Computed values

OsRuN4 in P2/m, No. 10 (1 + 1 superlattice) was studied in PET-OMat-S (machine-learned potential), where its K0 equals 311 GPa.

Within PET-OMat-S (machine-learned potential), Ti2Fe4AlGa in Pmma, No. 51 (2 + 2 superlattice) is found to have a K0 of 150 GPa.

Within PET-OMat-S (machine-learned potential), W2Rh4CuNi in P4/mmm (1 + 1 superlattice) is found to have a K0 of 259 GPa.

SrNi2GaSi in P4/nmm, No. 129 was studied in SevenNet-0 (machine-learned potential), where its K0 equals 83 GPa.

TiVB2 in Pmc21, No. 26 (1 + 1 superlattice) was studied in MACE-MPA-0 (machine-learned potential), where its K0 equals 243 GPa.

Within PET-OMAD-S (machine-learned potential), Ca2Pb2AsP in P4mm, No. 99 is found to have a K0 of 40 GPa.

Ti2Nb2C3 in C2/m, No. 12 was studied in PET-OMAD-S (machine-learned potential), where its K0 equals 213 GPa.

Within MACE-MPA-0 (machine-learned potential), Co8NiPd in Pmmn (2 + 2 superlattice) is found to have a K0 of 193 GPa.

CoAlSi in P4/nmm, No. 129 was studied in PET-OMat-S (machine-learned potential), where its K0 equals 144 GPa.

Within PET-MAD-S 1.6 (machine-learned potential), Rh2AlGa in P-3m1 (3 + 3 superlattice) is found to have a K0 of 181 GPa.

Mn5Fe in Cmmm, No. 65 was studied in PBEsol (remark: doubtful), where its K0 equals 200 GPa.

galena (PbS) in Fm-3m was studied in LDA, where its K0 equals 65 GPa. Experiment gives it a bulk modulus of 59.33 GPa (rock salt, single crystal, from stiffness constants).

Within PET-OMat-S (machine-learned potential), YScAu2Cd2 in P4mm, No. 99 (2 + 2 superlattice) is found to have a K0 of 78 GPa.

Within PBEsol, BaPb2 in P-3m1, No. 164 is found to have a K0 of 33 GPa.

Within Stillinger-Weber (force field), Hg3ZnSeSTe2 in P3m1, No. 156 (1 + 1 superlattice) is found to have a K0 of 52 GPa.

PdAuIn3 in P2/m, No. 10 (1 + 1 superlattice) was studied in PET-OMat-S (machine-learned potential), where its K0 equals 69 GPa.

Within PET-OMat-S (machine-learned potential), VGeO2 in R-3m is found to have a K0 of 124 GPa.

Within r2SCAN, wurtzite HgTe in P63mc, No. 186 is found to have a K0 of 40 GPa. In the lab, HgTe (phase not stated) shows a bulk modulus of 47.6 GPa (4 K, adiabatic).

Ti6ZnSn in P4/mmm, No. 123 (1 + 1 superlattice) was studied in MACE-MPA-0 (machine-learned potential), where its K0 equals 103 GPa.

Within PBEsol, LaCoInGaBi in Pmmm, No. 47 (1 + 1 superlattice) is found to have a K0 of 74 GPa.

Within PET-OMat-S (machine-learned potential), MgMnW2O8 in P2, No. 3 (1 + 1 superlattice) (remark: not the ground state) is found to have a K0 of 129 GPa.

Within MACE-MPA-0 (machine-learned potential), Ta8CuAuGa2 in P422, No. 89 (1 + 1 superlattice) is found to have a K0 of 212 GPa.

SrIrRhB2 in P2/c, No. 13 (2 + 2 superlattice) was studied in SevenNet-l3i5 (machine-learned potential), where its K0 equals 145 GPa.

Within MACE-MPA-0 (machine-learned potential), ZrScCu4Ag6 in Pmm2, No. 25 (1 + 1 superlattice) is found to have a K0 of 105 GPa.